With rev-vdW-DF2, we obtain for surface scission of the Al–CH$_3$CH(CH$_2$)CH$_3$ bond, Al(CH$_3$CH(CH$_2$)CH$_3$)* → Al* + CH$_3$CH(CH$_2$)CH$_3$*, on RhAl(110) with mixed Al/Rh termination a r(Al···C) of the scissile bond in the transition structure of 2.64 Å, a magnitude of the imaginary frequency at the transition state in the rigid-slab approximation of 113 cm⁻¹, a q$_{ads}$(TS), net Bader charge of 0.41 e and a ΔZPE‡ (forward) of -0.07 eV.
Calculations on a surface Zn atom (bonded to 3 O, and to O of the adsorbate; 1.3 Å below the adsorbate-free surface's top heavy atom; Zn-O 1.96 to 2.00 Å, Zn-adsorbate O 1.93 Å) beside intact adsorbed acetic acid on hydroxylated wurtzite ZnO(0001), with 5.6 bridging OH per nm² (coverage 0.92 per nm²) with r2SCAN on r2SCAN+rVV10 geometries (remark: the slab has an unscreened polarization field; at best metastable, as a reacted form is lower; a bond of the surface opens) yield a Bader charge on Zn in the ground state of 1.29 e and a Q$_{Bader}$ of Zn (final state, incl. core-hole charge) of 1.88 e.
Calculations on an O atom (bonded to 3 In and 1 Zn; 3.28 Å from the defect) at interstitial H (charge +1; as a hydroxyl; nearest metals Zn at 2.4 Å, In at 2.7 Å, In at 2.7 Å, Zn at 2.8 Å and In at 2.9 Å) in non-crystalline In-Zn oxide of metal composition In:Zn = 2:1 with r²SCAN (remark: not checked against measurements; a learned potential made the glass; includes a lasting rearrangement of the glass; without the cell's charged background, about 0.2 eV higher per unit of positive charge; with the core hole its sign may differ) yield an initial-state contribution to the O 1s binding energy shift from the average over O atoms in the defect-free film of 0.10 eV and an initial-state oxygen 1s core-electron binding energy minus that of the same atom without the defect of 0.07 eV.
With scalar-relativistic r2SCAN, we obtain for an isolated pair of neutral Rh and Pb atoms (lowest electronic state found, spin-unrestricted) an expectation value of the total spin-squared operator S² at r = 0.9 Å of 0.76, an expectation value of the total spin-squared operator S² at r = 1 Å of 3.76, an expectation value of the total spin-squared operator S² at r = 1.1 Å of 3.76, an expectation value of the total spin-squared operator S² at r = 1.2 Å of 3.76, an expectation value of the total spin-squared operator S² at r = 1.3 Å of 3.76 and an expectation value of the total spin-squared operator S² at r = 1.4 Å of 0.80.
With RPBE//rev-vdW-DF2, we obtain for the reaction Si3H8* → SiH3SiH2* + SiH3* on Si-terminated tetragonal MoSi2(112) precovered with 12.1 O per nm² (1.24 nm² cell) (remark: the surface itself rearranges; the layer has a lower arrangement that the search missed; may include a further rebuilding of the surface; a lower path, on which other bonds change too, may exist; only an estimate, as no saddle converged) a transition-state energy relative to the separately adsorbed products of 1.05 eV.
Calculations on the reaction 1/2 I2(g) → I(surface) on initially bare Pt(111), after adsorbing 1.2 I per nm² (0.80 nm² cell) with r2SCAN+rVV10 (remark: this method missed its lab check; r2SCAN+rVV10's magnetism here may be an artefact) yield a mean energy of reaction for building up this coverage from zero of -2.07 eV.
With rev-vdW-DF2, we obtain for Ni(CH$_3$N(CH$_2$)CH$_2$CH$_2$N(CH$_3$)CH$_3$) adsorbed on Ni/Si-terminated NiSi(111) a nearest surface Si distance from adsorbate Ni of 2.25 Å, a shortest bond between an Ni atom of the adsorbate and an Ni atom of the surface of 2.51 Å, a nearest surface Si distance from adsorbate C of 1.92 Å, a longest C-N bond length in the adsorbate of 1.49 Å, a C–C bond length in the adsorbate of 1.53 Å and a Ni–N bond length in the adsorbate of 2.05 Å.
Calculations on the etch step (*O)SiF3 + CH2F2(g) → *OCH2F + SiF4(g) (CH2F2 breaking the last Si-O back bond; once the site has reacted with 2 HF) on (101) surface of α-cristobalite SiO$_2$ with a single-silanol density of 4.9 nm⁻² (periodic slab with a lateral area of 1.63 nm²) with transition-state theory on HSE06-D3(BJ)//r2SCAN+rVV10 (remark: r2SCAN+rVV10 missed its lab check on barriers) yield a log₁₀ of the barrier-crossing rate (s⁻¹ per free site) from the gas phase at 25 °C and 1 Torr of -40.4, a log₁₀ of the barrier-crossing rate (s⁻¹ per free site) from the gas phase at 250 °C and 1 Torr of -23.1, a log₁₀ of the barrier-crossing rate (s⁻¹ per free site) from the gas phase at 600 °C and 1 Torr of -13.7, a base-10 logarithm of the first-order rate constant in s⁻¹ for reaction of the adsorbed reactant at 25 °C of -34.9, a base-10 logarithm of the first-order rate constant in s⁻¹ for reaction of the adsorbed reactant at 250 °C of -15.6 and a base-10 logarithm of the first-order rate constant in s⁻¹ for reaction of the adsorbed reactant at 600 °C of -5.3.
With r2SCAN+rVV10, we obtain for the polar o-phase of ZrO$_2$ (Pca2_1) with Sn substituting 6.25% of the cations and 3.12% of the O sites left vacant without charge compensation (stress-free, one Zr$_{30}$Sn$_2$O$_{62}$ SQS, monodomain, 1 = long axis, 3 = polarization direction with fluorite as the nonpolar reference) (remark: not checked against measurements) an elastic stiffness C$_{44}$ of 79 GPa, an elastic stiffness C$_{55}$ of 80 GPa and an elastic stiffness C$_{66}$ of 105 GPa.
Calculations on the recoil ejection of Cl from the surface of Si(100)-(2×1), with one H on each dimer atom, then modified (H replaced by Cl: 3.4 per nm²) (kick along the outward normal to the Cl atom, which has 1 Cl-Si bond to the surface and is outermost, 1.18 nm² cell at 0 K) with HSE06 on r2SCAN geometries (remark: the same calculation in r2SCAN missed its lab check on differences between elements' cohesive energies) yield an energy required to fully detach neutral Cl without re-optimisation of any atomic positions of 4.12 eV.
Calculations on the ligand-exchange pathway from AlH(CH$_3$)$_2$ + SiH$_2$I$_2$ to Al(CH$_3$)$_2$I + SiH$_3$I in the gas phase with PW6B95-D3(BJ)//ωB97X-D3(BJ) (remark: not checked against measurements) yield an activation enthalpy ΔH‡ at 298 K for the singlet pathway from isolated reactants of -15.6 kJ/mol.
Calculations on wurtzite-type AlN with In substituting 16.7% of the cations in c-axis-oriented columns (Al$_{40}$In$_8$N$_{48}$ periodic cell, no epitaxial constraint, relaxed lattice) with LDA yield an ε$_⊥$(0) relative to c at fixed strain of 8.71 and a low-frequency dielectric constant for E ∥ c, clamped cell of 10.21.
Calculations on gaseous Pd(allyl)F⁻ (doublet, anion of: (allyl)fluoropalladium) with ωB97X-D3(BJ) yield a shortest center-to-ligand Pd-C distance of 2.079 Å, a max. central atom-ligand distance d(Pd-C) of 2.249 Å, a Pd-F internuclear distance of 2.056 Å and a F-Pd-allyl angle of 174 degrees.
With PBEsol ΔSCF on r2SCAN+rVV10 geometries, we obtain for a Cl atom (bonded to Mo) of intact adsorbed MoCl5 on bare W(110) (coverage 0.88 per nm²) (remark: its lab check passed, but had no case like this; may be in another magnetic state; at best metastable, as a reacted form is lower; a charge-transfer final state, so the main line may lie higher) a Cl 2p3/2 binding energy (referenced to the Fermi level, calibrated to one measured line) of 197.09 eV.
Calculations on a Zn atom (bonded to 4 O at 2.02 to 2.11 Å) in amorphous multicomponent oxide with In, Ga and Zn cations in a mole ratio of 1:1:4 (pristine, quenched model 4) with HSE06 on r2SCAN geometries (remark: such values missed their lab check; a learned potential made the glass) yield a ⁶⁷Zn C_Q of 25.0 MHz.
Calculations on the gas-phase dissociative ionization e⁻ + CoCl2Br → CoCl2 + Br⁺ + 2 e⁻ with PBE0-D3(BJ)//ωB97X-D3(BJ) (remark: not checked against measurements) yield a 0 K thermochemical threshold energy of 13.17 eV.